Computed values

At the one-shot HSE06 on r²SCAN+rVV10 orbitals and geometries level, a free-standing (101) slab of polar orthorhombic (Pca21) Hf₀.₅Zr₀.₅O₂ with 8 cation layers (polar axis c, Hf and Zr in alternate planes, at -3% biaxial strain, bare, faces named by its polarization as cut) (remark: not checked against measurements; the film left that phase as it relaxed, and what it became depends on the search; the k-mesh can miss a band edge) shows an ionization energy at the positive polar face of 6.88 eV, an ionization potential (IP) of the negative polar face of 7.06 eV, a depth of the conduction band minimum below the vacuum level of the positive polar face of 2.20 eV, an electron affinity (negative polarization face) of 2.38 eV and a calculated band gap Eg (counting any surface states) of 4.68 eV.
According to one-shot HSE06 on r²SCAN+rVV10 orbitals and geometries, a free-standing ZrO₂ slab (parent phase: tetragonal P42/nmc, orientation: (100), cation layers: 8) (indices based on a 3.6 × 3.6 × 5.2 Å unit cell, F substituted for 3 O per 37 Å² on each face, 2 F per O removed) (remark: not checked against measurements; it may have no barrier to the lower form; only metastable; the k-mesh can miss a band edge) has an ionization energy (IE) on the side with the higher vacuum energy of 10.48 eV, an ionization energy (IE) on the side with the lower vacuum energy of 10.36 eV, a higher-vacuum-level-side electron affinity of 4.85 eV, an electron affinity (EA) on the lower-vacuum-level side of 4.72 eV and a calculated band gap Eg (counting any surface states) of 5.63 eV.
At the r²SCAN+rVV10 level, a free-standing HfO₂ slab (parent phase: tetragonal P42/nmc, orientation: (110), cation layers: 6) (indexed with a = 3.6 Å, b = 3.6 Å, c = 5.2 Å, O adatoms in a peroxo configuration, 2 per 26 Å² cell on each face) (remark: the same calculation in HSE06 missed its lab check; the k-mesh can miss a band edge) shows a depth of the bulk valence band maximum below the average of the two surface vacuum levels of 8.49 eV.